Simulation summary

Task: estimate the r²SCAN+rVV10 result for HgTl2Br4 (space group Pbam) (remark: without LO-TO splitting).
Answer: top optical phonon 177 cm-1

Q: What does r²SCAN+rVV10 give for Mg2PI (space group R-3m)?
A: The net moment is 0.0 μB/atom.

Q: What does r²SCAN+rVV10 give for wurtzite-derived orthorhombic zinc tin nitride (space group Pna21)?
A: The volume is 13 Å³/atom.

Q: What does a learned potential, harmonic, on a structure that the potential relaxed and DFT didn't give for TaPdAu2 (space group Pmmn) (element: Au)?
A: The lowest optical phonon at Γ (negative if imaginary) by a learned potential is 73 cm⁻¹, the highest phonon at Γ without the LO shift by a learned potential is 201 cm⁻¹, the lowest phonon among the waves that double the cell (negative if imaginary) by a learned potential is 54 cm⁻¹, the most imaginary phonon (negative, or 0 if there is none) by a learned potential is 0 cm⁻¹, the top of the phonon spectrum by a learned potential is 201 cm⁻¹ and the mean phonon frequency by a learned potential is 123 cm⁻¹.